Task: estimate the r²SCAN+rVV10//rev-vdW-DF2 result for SiH2I2 adsorbed on Si-terminated tetragonal WSi2(112) precovered with 4.8 CH3 per nm² (1.24 nm² cell) (remark: the same calculation in rev-vdW-DF2 missed its lab check on clean surfaces).
Answer: adsorption energy (negative if bound) -0.36 eV and change in adsorption energy from the clean surface (positive if weaker) 0.30 eV

Task: estimate the r²SCAN+rVV10 result for the ligand transfer F* + TiCl4 → Cl* + TiFCl3, which hands Cl to a top Al atom (originally bonded to 2 O and 2 F; already with 2 Cl in place of as many F) on fluorinated (0001)-oriented alpha-phase Al2O3, fluorine areal density 10.2×10¹⁴ cm⁻² (1.37 nm² cell) (remark: the ligand ends on another atom; the starting surface has a lower form).
Answer: Cl-Al distance in the product between the atoms that were meant to bond 4.85 Å

Task: estimate the DD-PBE0 on HSE06 geometries result for the (Si_B + Mg_B) complex in boron nitride (BN) (space group F-43m) (charge +1, spin 1/2, about Cs symmetry, nucleus: B with 4 N at 1.53 to 1.56 Å, 1.53 Å from the atom with the most spin, mean of 2 alike).
Answer: isotropic ¹¹B hyperfine coupling a -18.4 MHz, axial ¹¹B hyperfine coupling b (A∥ = a + 2b) 1.64 MHz, quadrupole coupling eQVzz/h of ¹¹B 0.43 MHz and net spin on the atom (in its Voronoi cell) -0.005 electrons

Task: estimate the HSE06 ΔSCF result for an In atom (bonded to 5 O at 2.05 to 2.23 Å and 1 F at 2.20 Å; bonded to the added F; 2.6 Å into the amorphous InGaZnO4 from the interface) at an O vacancy with added F (charge +1; 3.5 Å into the amorphous InGaZnO4 from the interface) in a stack of a-SiO2 on a-InGaZnO4 (model 2) (remark: atoms' shifts narrowly missed their lab check; one small model of the interface).
Answer: core-level In 3d binding-energy shift (relative to the same atom without the defect) 0.75 eV

Task: estimate the optB88-vdW//rev-vdW-DF2 result for the reaction Ir(C2H4)2(acac)* + O* → Ir(C2H4)2* + CH3C(O)2CHC(CH3)O* on Ir(100) (acac: acetylacetonate) (remark: this method puts whole depositions too far uphill; a bond is so stretched that an adsorbate may be little more than its pieces).
Answer: reaction energy (each species adsorbed separately) -0.76 eV

Q: What does ωB97X-D3(BJ) give for the gas-phase insertion pathway from WOCl4 + SiHCl to WO(SiHCl2)Cl3?
A: The W-Cl distance (reacting bond in the first reactant) is 2.28 Å, the W-Cl Mayer bond order (reacting bond in the first reactant) is 1.10 and the Hirshfeld charge on the W in the first reactant is 0.69 e.

Q: What does DD-PBE0 on HSE06 geometries give for the (C_i + Sc_Si) complex in 4H-carborundum (space group P63mc) (4H polytype, charge -2, spin 1/2, on the quasi-cubic site of Si, about Cs symmetry, nucleus: Si with 4 C at 1.86 to 1.89 Å, 4.41 Å from the atom with the most spin, mean of 2 alike)?
A: The net spin on the atom (in its Voronoi cell) is 0.010 electrons.

Q: What does rev-vdW-DF2 give for SiHCH3 adsorbed on Ni/Si-terminated NiSi(010) (axes b < a < c) (remark: some starts fell apart, so it may be short-lived)?
A: The net Bader charge on the adsorbate is 0.08 e, the work function change on adsorption (one adsorbate per 1.16 nm²) is -0.45 eV and the highest harmonic wavenumber of the adsorbate is 3032 cm-1.

Q: What does r2SCAN give for (100) cleavage through a layer of interstitial He in molybdenum (Mo) (space group Im-3m) (2.52 He per nm² or 1 per 4 primitive cells of the plane, neutral cell, cut between atomic planes 1.58 Å apart, with He on the relaxed surface after cleaving) (remark: r2SCAN probably overstates the clean faces' magnetism; the height means little; the guest has left the surface)?
A: The height of He above the outermost host atom is 5.77 Å.

Task: estimate the HSE06-D3(BJ)//r²SCAN+rVV10 result for the reaction Zr(OCH3)3* + F* + Si(CH3)3(OCH3)(g) → Zr(OCH3)4* + SiF(CH3)3(g) at a top Zr atom (originally bonded to 6 F; already out on the surface, 6.4 Å from its lattice site) on fluorinated monoclinic ZrO2(-111), with 18.0 F per nm² (in a rebuilt form of the surface, 1.33 nm² cell) (remark: not checked against measurements; includes a rearrangement of the surface; the surface has many rebuilt forms, and lower ones may exist; the surface is metastable, as it has a lower form).
Answer: reaction energy of the ligand's uptake -0.50 eV

Task: estimate the ωB97X-D3(BJ) result for the product complex (PC) for the ligand exchange RhCl(CO)2(g) + In(CH3)3(g) → Rh(CH3)(CO)2(g) + In(CH3)2Cl(g) (singlet).
Answer: Rh-Cl distance (bond that the reaction breaks) 2.42 Å, Rh-Cl Mayer bond order (bond that the reaction breaks) 0.66, In-C distance (bond that the reaction breaks) 3.18 Å, In-C Mayer bond order (bond that the reaction breaks) 0.04, Rh-C distance (bond that the reaction forms) 2.07 Å and Rh-C Mayer bond order (bond that the reaction forms) 0.91

Q: What does HSE06-D3(BJ)//r²SCAN+rVV10 give for the etch step (*O)3SiF + HF(g) + HF(g) → (*O)2SiF2 + *OH + HF(g) (HF breaking the Si-O back bond, with a second HF as the proton's relay) on α-cristobalite SiO2(101) with a surface NH2 density of 4.9 nm⁻² (1.63 nm² cell) (remark: the surface is metastable, as it has a lower form)?
A: The calculated gap of the thin slab with its surface states (before the step) is 5.92 eV, the highest occupied level of the slab (before the step, relative to vacuum) is -6.62 eV, the lowest unoccupied level of the slab (before the step, relative to vacuum) is -0.70 eV, the calculated gap of the thin slab with its surface states (after the step, with any gaseous product gone) is 5.99 eV, the highest occupied level of the slab (after the step, with any gaseous product gone, relative to vacuum) is -6.78 eV and the lowest unoccupied level of the slab (after the step, with any gaseous product gone, relative to vacuum) is -0.80 eV.

Task: estimate the r²SCAN on r²SCAN+rVV10 geometries result for a surface O atom (bonded to H and 2 Zr, and to Si of the adsorbate; 0.2 Å above the adsorbate-free surface's top heavy atom) beside intact adsorbed trisilylamine on hydroxylated monoclinic ZrO2(-111), with 4.5 bridging OH per nm² (coverage 0.75 per nm²).
Answer: Bader charge of O (ground state) -1.41 e and Bader charge of O (with the core hole, counting its charge) -0.87 e

Q: What does HSE06 on r²SCAN+rVV10 geometries give for Y,Mo-codoped polar orthorhombic HfO2 (Pca2₁) with 12.5% Y and 6.25% Mo on the cation sites (stress-free, one quasi-random Hf26Y4Mo2O64 cell, uniform polarization reversal with oxygen crossing the cation planes, through Pbcm)?
A: The calculated band gap (at the transition state) is 2.38 eV.

Q: What does HSE06//r²SCAN+rVV10 give for initially bare amorphous InGaZnO4, after replacing 7.7 O per nm² by S (1.16 nm² cell) (remark: a rebuilt layer, which a real surface needn't reach; one patch of a glass that a learned potential made; the slab may be too thin)?
A: The highest occupied level of the slab's upper half (relative to vacuum) is -7.50 eV and the lowest unoccupied level of the slab's upper half (relative to vacuum) is -4.56 eV.

Task: estimate the HSE06 result for an Al-for-Bi substitution in paraguanajuatite (Bi2Se3) (Δμi = 0 for all elements, relative to the elemental phases) (remark: not checked against measurements).
Answer: formation energy with Fermi level in mid gap -1.06 eV, most stable charge with Fermi level in mid gap 0.00 e and formation energy with Fermi level at valence band top (charge 0) -1.06 eV

Q: What does r²SCAN+rVV10//rev-vdW-DF2 give for the reaction AlCpI* → AlI* + (Cp)* on Al-terminated Ni2Al3(10-11) (remark: this method puts whole depositions too far uphill)?
A: The reaction energy (each species adsorbed separately) is -0.53 eV.

Q: What does HSE06-D3(BJ)//r²SCAN+rVV10 give for the ligand transfer F* + SiHCl(CH3)2 → Cl* + SiHF(CH3)2, which hands Cl to a top Hf atom (originally bonded to 5 F and 1 O) on amorphous HfO2 with 6.7 F/nm² (1.19 nm² cell) (remark: r2SCAN+rVV10 missed its lab check on barriers; a higher saddle may lie on the way; a more strongly bound state lies off this path; one patch of a glass that a learned potential made; the barrier may be largely the molecule's release from another site; the surface is metastable, as it has a lower form)?
A: The overall barrier (largest rise from any state to a later one, desorption included) is 1.22 eV.

Task: estimate the ωB97M-V/SMD//B3LYP-D4 result for the third transition state in the aqueous cleavage of the Si-O bond of Si(OH)3-OSi(OSiH3)3 (a cluster model of SiO2) by H3PO4 (3 further explicit waters, etchant at 1 mol/L, associative path; at this point: Si-O breaks).
Answer: Si-O Wiberg bond order (bond to the leaving group) 0.15, intrinsic atomic orbital charge on the central Si 1.91 e and intrinsic atomic orbital charge on the leaving O -0.87 e

Q: What does optB88-vdW//rev-vdW-DF2 give for the reaction HCOOH* → COOH* + H* on Ru(0001) precovered with 5.9 CO per nm² (1.02 nm² cell) (remark: the same calculation in rev-vdW-DF2 missed its lab check on clean surfaces' barriers; the barrier may be too high, as the path starts above the reactants' lowest state)?
A: The activation barrier from the adsorbed reactant is 0.52 eV, the reverse activation barrier from the separately adsorbed products is 1.06 eV and the energy of the transition state less that on the clean surface, both relative to the gas is 0.11 eV.

Task: estimate the HSE06 on r²SCAN geometries result for an O atom (bonded to 3 Ga; 2.64 Å from the defect) at interstitial H (charge +1; as a hydroxyl; nearest metals Ga at 2.5 Å, Ga at 2.6 Å, In at 2.7 Å, Ga at 3.2 Å and Ga at 3.4 Å) in amorphous In-Ga-O with In:Ga = 1:5 (remark: such values missed their lab check; a learned potential made the glass; includes a lasting rearrangement of the glass).
Answer: quadrupole coupling C_Q of ¹⁷O 7.13 MHz

Q: What does r²SCAN+rVV10 give for the band of the Hf-Cl stretch of Cl bonded to Hf (the lower in wavenumber of 2 such; one mode per cell) at the reacting site after the step N-H* + HfCl4 → N-HfCl3* + HCl on Si(100)-(2×1), with one NH2 and one H on each dimer, and every NH2 on the same side of the row (1.2 nm² cell) (remark: the product may have lower forms; less sure, as it couples to atoms that were held)?
A: The share of the named motion in the band is 70 %.

Q: What does LDA give for perovskite CaTiO3 with 1 Ga for Ti and 1 Ta for Ti in 8 formula units (lowest arrangement found, stress-free, space group P1, pseudocubic axes a ≤ b ≤ c) (remark: not checked against measurements; includes local shifts around the defects)?
A: The mean polar displacement of Ti along a is 0.004 Å, the mean polar displacement of Ti along b is 0.001 Å and the mean polar displacement of Ti along c is 0.012 Å.

Q: What does detailed balance with unit sticking on optB88-vdW//rev-vdW-DF2 give for AlFI2(ads) on NiAl(100) with Al termination (remark: the same calculation in rev-vdW-DF2 missed its lab check on binding energies)?
A: The log10 of the desorption rate constant in s⁻¹ (200 °C) is -14.6, the log10 of the desorption rate constant in s⁻¹ (300 °C) is -9.1 and the log10 of the desorption rate constant in s⁻¹ (400 °C) is -5.3.